{"formula": "Mn2Ca3O7", "sg": "Cmcm, orthorhombic", "xc": "r2SCAN+U shifted to the HSE06 gap", "theoretical onset above band gap [eV]": 0.14, "onset of direct absorption at 10 per μm [eV]": 3.10, "direct absorption at 589 nm [per μm]": 0.00, "efficiency of an ideal solar cell 0.5 μm thick by direct absorption [%]": 6.6}
{"formula": "CsTlHgBr6", "sg": "P312", "xc": "r2SCAN+rVV10 shifted to the HSE06 gap", "theoretical onset above band gap [eV]": 0.28, "onset of direct absorption at 10 per μm [eV]": 3.23, "direct absorption at 589 nm [per μm]": 0.00, "efficiency of an ideal solar cell 0.5 μm thick by direct absorption [%]": 6.5}
{"formula": "Bi2Ba3Na3As", "sg": "P-62m, hexagonal", "xc": "r2SCAN shifted to the HSE06 gap + spin-orbit coupling", "theoretical onset above band gap [eV]": 0.33, "onset of direct absorption at 10 per μm [eV]": 1.63, "direct absorption at 589 nm [per μm]": 20, "efficiency of an ideal solar cell 0.5 μm thick by direct absorption [%]": 17.0}
{"formula": "AgPdO2", "sg": "I4122", "xc": "r2SCAN shifted to the HSE06 gap", "theoretical onset above band gap [eV]": 0.15, "onset of direct absorption at 10 per μm [eV]": 1.55, "direct absorption at 589 nm [per μm]": 30, "efficiency of an ideal solar cell 0.5 μm thick by direct absorption [%]": 28.4}